Task: estimate the HSE result for ordered HfS1.5Se0.5 in Pm.
Answer: calculated direct band gap 1.765 eV

Task: estimate the vdW-DF result for Y2ScInN4 in Cmmm (at 8 GPa).
Answer: calculated direct band gap 0.940 eV

Task: estimate the HSE result for Cd3ZnSe4 in R3m.
Answer: calculated direct band gap 1.552 eV

Task: estimate the RS-DDH result for ordered Mg0.5Zn0.5S in P3m1 (+3% uniaxial strain along [1-100], other dimensions held).
Answer: calculated direct band gap 3.939 eV

Task: estimate the HSE result for ordered Sn0.4Si0.6 in C2/m.
Answer: calculated direct band gap 0.804 eV

Task: estimate the DFT-LDA result for BeZn4S3Te2 in R3m (+2% biaxial strain in the (10-10) plane) (remark: doubtful: the gap is so narrow that the bands may be crossed or inverted).
Answer: calculated direct band gap 0.059 eV

Task: estimate the HSE result for In2Sc2AlN5 in R3m (on the lattice of Y2Sc2AlN5).
Answer: calculated direct band gap 2.458 eV

Task: estimate the evGW@r²SCAN result for BaLaH5 in C2/c.
Answer: calculated direct band gap 4.712 eV